DFT results

formula, symmetry, case, method, remark, result
GaAl7Sb2As6, Pmm2, -, PBEsol, -, directional harmonic mean hole mass ⟨1/mh*⟩⁻¹ 0.199 m₀; enthalpy of mixing ΔH_mix from the Pmm2 end members GaAl₇As₈ and GaAl₇Sb₈ 35.22 meV/atom
trigonal MgI₂, #156, "isolated sheet, 1L", rVV10, -, directional harmonic mean hole mass ⟨1/mh*⟩⁻¹ 0.594 m₀
monoclinic BeCuGaSe₃, #8, -, TASK, doubtful, directional harmonic mean hole mass ⟨1/mh*⟩⁻¹ 1.006 m₀
rhombohedral ordered Mg₀.₂Cd₀.₈S₀.₆Se₀.₄, #160, -, PBEsol, -, directional harmonic mean hole mass ⟨1/mh*⟩⁻¹ 0.292 m₀; Voigt–Reuss–Hill shear modulus 16.66 GPa; Young's modulus (Voigt–Reuss–Hill average) 45.47 GPa; C11 83.66 GPa; C12 44.76 GPa
monoclinic HfTiSnS₆, #8, -, r2SCAN+D3(BJ), -, directional harmonic mean hole mass ⟨1/mh*⟩⁻¹ 0.890 m₀; median optical transition energy 4.073 eV; enthalpy of mixing ΔH_mix from the C2/m end members HfSn₂S₆ and HfTi₂S₆ 18.30 meV/atom
CsSbF4, C2, -, r2SCAN+D3(BJ)-ATM, doubtful, directional harmonic mean hole mass ⟨1/mh*⟩⁻¹ 4.980 m₀
monoclinic MgAg₂SnSe₄, #5, -, LDA, doubtful: the gap is so narrow that the bands may be inverted, directional harmonic mean hole mass ⟨1/mh*⟩⁻¹ 0.115 m₀
tetragonal Na₂TlNbO₄, #121, -, r²SCAN, -, directional harmonic mean hole mass ⟨1/mh*⟩⁻¹ 1.912 m₀
tetragonal ordered Al₀.₅Ga₀.₅Ge₂Sb, #82, -, HSE06, -, directional harmonic mean hole mass ⟨1/mh*⟩⁻¹ 0.071 m₀; enthalpy of mixing ΔH_mix from the I-42d end members GaGe₂Sb and AlGe₂Sb 0.807 meV/atom
monoclinic Ir₂SbAsTe₂, #4, -, PBEsol, -, directional harmonic mean hole mass ⟨1/mh*⟩⁻¹ 0.294 m₀; enthalpy of mixing ΔH_mix from the Pca21 end members IrAsTe and IrSbTe 22.42 meV/atom
trigonal ZrHf₂Se₆, #162, -, MN12-SX, -, directional harmonic mean hole mass ⟨1/mh*⟩⁻¹ 0.568 m₀
monoclinic Sn₂SiSe₃S, #8, -, HSE06, -, directional harmonic mean hole mass ⟨1/mh*⟩⁻¹ 0.240 m₀
trigonal Mg₂PbS₃, #164, -, HLE17, -, directional harmonic mean hole mass ⟨1/mh*⟩⁻¹ 0.509 m₀
orthorhombic ordered Mg₀.₅Zn₀.₂₅Hg₀.₂₅Se₀.₅Te₀.₅, #38, -, LDA, -, directional harmonic mean hole mass ⟨1/mh*⟩⁻¹ 0.212 m₀
ZrMoO5, C2/c, -, r2SCAN+D3(BJ), doubtful, directional harmonic mean hole mass ⟨1/mh*⟩⁻¹ 0.623 m₀
tetragonal Al₂SiSe, #122, -, HSE03, -, directional harmonic mean hole mass ⟨1/mh*⟩⁻¹ 0.552 m₀
Sr2SiO4, I4/mmm, -, LDA, doubtful, directional harmonic mean hole mass ⟨1/mh*⟩⁻¹ 1.136 m₀
tetragonal Rb₂CdSnTe₄, #121, -, PBEsol, -, directional harmonic mean hole mass ⟨1/mh*⟩⁻¹ 0.701 m₀; Voigt–Reuss–Hill shear modulus 9.57 GPa; Young's modulus (Voigt–Reuss–Hill average) 24.32 GPa; C11 30.21 GPa; C12 10.96 GPa
trigonal CdI₂, #164, "isolated sheet, 3L", r2SCAN+D3(BJ), -, directional harmonic mean hole mass ⟨1/mh*⟩⁻¹ 0.803 m₀
orthorhombic BaScCuTe₂Se, #36, -, r²SCAN, -, directional harmonic mean hole mass ⟨1/mh*⟩⁻¹ 0.353 m₀; enthalpy of mixing ΔH_mix from the Cmcm end members BaScCuTe₃ and BaScCuSe₃ 17.94 meV/atom
monoclinic Cu₂HfSe₃, #11, "isolated sheet, 2L", r2SCAN+D3(BJ), -, directional harmonic mean hole mass ⟨1/mh*⟩⁻¹ 0.572 m₀
triclinic ZnPS₃, #2, "isolated sheet, 1L", rVV10, doubtful, directional harmonic mean hole mass ⟨1/mh*⟩⁻¹ 0.824 m₀
monoclinic ordered Cd₀.₈Hg₀.₂Se₀.₂Te₀.₈, #8, -, TM, doubtful: the gap is so narrow that the bands may be inverted, directional harmonic mean hole mass ⟨1/mh*⟩⁻¹ 0.090 m₀
tetragonal Sr₂MnTeO₆, #87, -, r2SCAN+rVV10, not the ground state; doubtful, directional harmonic mean hole mass ⟨1/mh*⟩⁻¹ 0.998 m₀
rhombohedral Sn₂S₃, #148, -, LDA, doubtful: the gap is so narrow that the bands may be inverted, directional harmonic mean hole mass ⟨1/mh*⟩⁻¹ 1.572 m₀
Al2B2P3Sb, R3m, -, HLE17, -, directional harmonic mean hole mass ⟨1/mh*⟩⁻¹ 0.306 m₀
Na5AuBrCl3, Cm, -, r²SCAN, doubtful, directional harmonic mean hole mass ⟨1/mh*⟩⁻¹ 1.137 m₀
tetragonal LiCu₃Cl₄, #121, -, WC, -, directional harmonic mean hole mass ⟨1/mh*⟩⁻¹ 1.331 m₀
triclinic SiCO₄, #1, -, PBEsol, doubtful, directional harmonic mean hole mass ⟨1/mh*⟩⁻¹ 3.986 m₀
Ga2SeSTe, Cc, -, SG4, -, directional harmonic mean hole mass ⟨1/mh*⟩⁻¹ 0.456 m₀; Voigt–Reuss–Hill shear modulus 18.08 GPa; Young's modulus (Voigt–Reuss–Hill average) 43.58 GPa; maximum phonon frequency at Γ (simulation cell) 353.0 cm^-1; enthalpy of mixing ΔH_mix from the I41md end members Ga₂Se₂Te and Ga₂S₂Te -0.135 meV/atom; Poisson's ratio νH in the Hill approximation 0.206
LiLa2NbO6, P21/c, -, PBEsol, doubtful, directional harmonic mean hole mass ⟨1/mh*⟩⁻¹ 2.356 m₀
Sr2SiF8, C2/m, -, r²SCAN, doubtful, directional harmonic mean hole mass ⟨1/mh*⟩⁻¹ 2.742 m₀